With r2SCAN+rVV10, we obtain for Ruddlesden–Popper Sr₃Ti₂O₇ (I4/mmm, No. 139) an energy of formation of -3.47 eV per atom.
With GGA-PBEsol, we obtain for tetragonal SrCu₂As₂ (I4/mmm, No. 139) an energy of formation of -0.53 eV per atom.
Calculations on orthorhombic Sn₃SbTe₂ (Immm, No. 71) with r2SCAN+rVV10 yield an energy of formation of -0.17 eV per atom.
With r2SCAN+rVV10, we obtain for melilite-type Nd₂Be₂SiO₇ an energy of formation of -3.43 eV per atom.
Calculations on monoclinic Sc₅GeSe₅ (C2/m, No. 12) with r²SCAN yield an energy of formation of -1.79 eV per atom.
Calculations on cubic palladium monosilicide (P2₁3, No. 198) with r²SCAN yield an energy of formation of -0.29 eV per atom. In experiments on PdSi (Pnma), the formation enthalpy is -54 kJ/mol.
With r²SCAN, we obtain for tetragonal Li₄ScPd₃ (P4mm, No. 99) an energy of formation of -0.47 eV per atom.
Calculations on tetragonal Hg₂CdTeSe₂ (I-4m2, No. 119) with HSEsol yield an energy of formation of -0.42 eV per atom.